bare Cu(111), I atom (in BI; bonded to B) of reacted BI3 (split into BI (on Cu) and 2 × I (on Cu)), coverage 1.14 per nm² by RPBE ΔSCF on r2SCAN+rVV10 geometries (remark: its lab check passed, but had no case like this; other products may be lower) => core-level I 3d5/2 binding energy (from the Fermi level, calibrated to one measured line) 619.67 eV